Compound & Space group & Case & Functional & Remark & Result \\
\hline
amorphous GeSe2 & - & reaction Ge-Se + H2O → Ge-OH + H-Se of one molecule with one Ge-Se bond, mean over 3 typical bonds & r²SCAN on r²SCAN+rVV10 geometries & barely checked against measurements; a learned potential made the glass; probably about 0.2 eV too low, to judge by coupled cluster on molecules; at some sites a higher saddle may lie on the way & ΔE‡ (relative to the separated gas molecule and glass) 1.14 eV; barrier height from the molecule's lowest-energy configuration adjacent to the bond 1.39 eV \\
WCl5 adsorbed on (112)-oriented, Si-terminated tetragonal WSi2 after prior adsorption of 5.6 I atoms/nm² & - & periodic surface cell of 1.24 square nanometres & optB88-vdW//rev-vdW-DF2 & the layer has a lower arrangement that the search missed; may include a further rebuilding of the surface; a rough estimate, and no saddle; the path's top lies elsewhere & penetration barrier through the adlayer, relative to the gas-phase molecule 0.57 eV \\
HfZrO4 & Pc & Fe on Hf's site, polar orthorhombic phase, Hf and Zr in alternate (001) planes, charge +1, spin 5/2, about C1 symmetry, nucleus: O with 1 Fe at 1.88 Å, 1 Hf at 2.11 Å and 1 Zr at 2.23 Å, 1.88 Å from the atom with the most spin & DD-PBE0 on HSE06 geometries & a lower, rearranged state exists & ¹⁷O hyperfine coupling (A_xx + A_yy + A_zz)/3 -4.85 MHz; ¹⁷O anisotropic HFCC A_aniso (A∥ = A_iso + 2A_aniso) -4.43 MHz; nuclear quadrupole coupling constant of ¹⁷O -5.01 MHz; Voronoi spin population of the atom 0.077 electrons \\
dissociation of adsorbed O3 into adsorbed O2 and O on the Rh(211) surface precovered with 1.7 MeCp ligands per nm² & - & periodic surface cell of 1.78 square nanometres & harmonic transition-state theory on optB88-vdW//rev-vdW-DF2 & the same calculation in rev-vdW-DF2 missed its lab check on clean surfaces' barriers; the layer rearranges into a lower form than its reference; it may split as it lands; the layer has a lower arrangement that the search missed; no saddle was found on the path & log₁₀(k_−1/s⁻¹), reverse step, per site with θ = 1 for each reacting adsorbate, T = 300 °C -10.1 \\
zinc-blende cadmium telluride & F-43m & Ta substitutional on Cd, total magnetization (μB): 0 for q = +3, 1 for q = +2 & HISS & such values missed their lab check & luminescence band width at 0 K for capture of an electron by the defect with charge +3 0.16 eV \\
SiCl4(ad) → SiCl3(ad) + Cl(ad) on Co/Si-terminated CoSi(100) precovered with CH2CHCH2 at 3.4 × 10¹⁴ cm⁻² & - & periodic surface cell of 1.17 square nanometres & harmonic transition-state theory on optB88-vdW//rev-vdW-DF2 & the same calculation in rev-vdW-DF2 missed its lab check on clean surfaces' barriers; the layer rearranges into a higher form than its reference, and a lower one may exist; may be too fast, as any rise to the separated fragments isn't counted & decadic logarithm of the forward rate coefficient in s⁻¹ at 200 °C 2.7; decadic logarithm of the forward rate coefficient in s⁻¹ at 300 °C 4.4; decadic logarithm of the forward rate coefficient in s⁻¹ at 400 °C 5.7; log10(s_r) at 300 °C, with s_r the reactive sticking coefficient without blocking by the layer -6.9 \\
amorphous mixed oxide of indium, gallium and zinc in the atomic proportions 1:1:2 & - & O atom (bonded to 1 In, 1 Ga and 1 Zn; 3.18 Å from the defect) at an O vacancy holding two H (charge +2; as one H on metal and a hydroxyl; the missing O was bonded to 1 Ga and 2 Zn; nearest metals Ga at 1.9 Å, Zn at 2.0 Å, Zn at 2.5 Å, Ga at 3.3 Å and Zn at 3.4 Å) & LAK on r²SCAN geometries & such values missed their lab check; a learned potential made the glass & ¹⁷O quadrupole coupling C_Q (eQV_zz/h) 5.34 MHz \\
gaseous MoO2ClI & - & name: chloroiododioxomolybdenum & binary-encounter-Bethe (BEB) theory on G0W0 levels//ωB97X-D3(BJ) & not checked against measurements & peak electron-impact total ionization cross section (TICS) 15.2 Å²; peak position of the electron-impact ionization cross section 74 eV \\